First-principles data

elemental rhodium in Fm-3m, N_i migration by r2SCAN+rVV10 on rescaled r2SCAN geometries (remark: the same calculation in r2SCAN missed its lab check on diffusivities) → migration energy for three-dimensional diffusion excluding zero-point energy 1.28 eV, E_m for 3D diffusion (incl. r2SCAN ZPE) 1.28 eV
CuAl2 in I4/mcm, B migration by the interstitial mechanism by PBEsol on rescaled r2SCAN geometries (remark: not checked against measurements) → migration energy for three-dimensional diffusion excluding zero-point energy 1.61 eV, E_m for 3D diffusion (incl. r2SCAN ZPE) 1.58 eV
wolfram in Pm-3n, F_i migration by RPBE on rescaled r2SCAN geometries (remark: not checked against measurements) → migration energy for three-dimensional diffusion excluding zero-point energy 0.50 eV, E_m for 3D diffusion (incl. r2SCAN ZPE) 0.50 eV
rhodium aluminide in Pm-3m, H_i migration by RPBE on rescaled r2SCAN geometries (remark: not checked against measurements) → migration energy for three-dimensional diffusion excluding zero-point energy 0.35 eV, E_m for 3D diffusion (incl. r2SCAN ZPE) 0.36 eV